## W in place of one Rh atom 0.8 Å below the Si-terminated MnP-type RhSi(011) surface, axes b < a < c
RPBE on rescaled rev-vdW-DF2 geometries results
remark: the same calculation in rev-vdW-DF2 missed its lab check on pure metals
energy to replace one rhodium atom with tungsten using the elemental solids as reservoirs: 2.88 eV
E_seg (vs. equivalent site 3.3 Å deep, negative when this site is preferred): 0.48 eV